We ran PBE on a sheet of SnBiSbTe4 (+3% biaxial strain in its plane) and found that its ionization potential is 5.25 eV. We ran PBEsol on IrRu (P6̄m2, hexagonal) and found that its DOS within ~0.2 eV of E_F is 0.912 states/eV per atom, its mean Fermi speed is 5.310 10⁵ m/s, its orientationally averaged unscreened plasma frequency is 8.172 eV, its bare in-plane plasma frequency ω_p,ab is 8.206 eV, its Drude plasma energy ħω_p along the c axis is 8.102 eV and its orientationally averaged ρλ figure of merit is 4.968 10⁻¹⁶ Ω m². We ran LDA on InLiO (P4/mmm) and found that its ρ is 6.019 g cm⁻³, its average distance from each atom to its closest neighbor is 2.119 Å, its lattice constant a is 2.931 Å, its lattice constant c is 4.424 Å and its Li-site bond length averaged over the 2 nearest neighbours is 2.073 Å. We ran PBEsol on GeNiRuSi (P2₁/m, monoclinic) (+4.5% biaxial strain parallel to (010)) and found that its DOS within ~0.2 eV of E_F is 0.457 states/eV per atom, its elastic strain energy is 53.54 meV per atom and its ⟨σ_∥⟩ (tension positive) is 13.45 GPa. When CdMnSe₃Zn (Imm2, orthorhombic) is calculated with PET-OMat-S (machine-learned potential) (remark: not the ground state), the shear modulus (VRH average) is 17.36 GPa and the Young's modulus E in the Hill approximation is 46.56 GPa. We ran WC on Hf3MoNb2N6 (P-3m1) and found that its formation energy is -1.66 eV atom⁻¹. We ran r2SCAN on GaAl3N4 (P-4m2) (-3.6% biaxial strain in the (110) plane, other dimensions held) and found that its average distance from each atom to its closest neighbor is 1.853 Å, its shortest Al–neighbor distance in the first coordination shell is 1.843 Å and its maximum first-shell bond length around aluminum is 1.850 Å. We ran PBE on chalcopyrite MgP₂Si (I4̄2d, tetragonal) (+1.6% [001] uniaxial strain) and found that its electron effective mass is 0.36 m0. We ran LDA on HgI₄Pb (R3̄m, rhombohedral) and found that its harmonic mean of the directional hole effective masses is 0.751 m0. We ran MACE-MPA-0 (machine-learned potential) on BaO₂SnTe (P4/mmm, tetragonal) (remark: without LO-TO splitting) and found that its ω_max(Γ) is 218 cm⁻¹. When ordered Hf₀.₂₅Zr₀.₇₅O₂ (P4̄m2, tetragonal) (+2.25% biaxial strain parallel to (100)) is calculated with AM05, the elastic strain energy is 8.927 meV per atom and the ⟨σ_∥⟩ (tension positive) is 5.450 GPa. We ran SCAN on Ge₄TiV (F222, orthorhombic) (+1.6% [100] uniaxial strain) and found that its DOS within ~0.2 eV of E_F is 0.447 states/eV per atom.